crystal, case, method, remark, strain along the a axis on full cell relaxation [%], strain along the b lattice vector with the cell unconstrained [%], relative c-axis expansion expected on cell optimization [%], relative change in lattice parameter per unit dopant concentration [Å³], calculated bandgap shift caused solely by the dopants' lattice strain [eV]
MgZnO2 (Pmc21) with H on 1.56% of the O sites (6.6×10²⁰ cm⁻³), "ordered alloy, periodic array of neutral dopants, site beside 2 Mg and 2 Zn, at the undoped r2SCAN lattice, site symmetry m", r2SCAN meta-GGA, "not checked against measurements; another form is close in energy, and other methods may prefer it", 0.108, 0.159, 0.125, 1.97, -0.013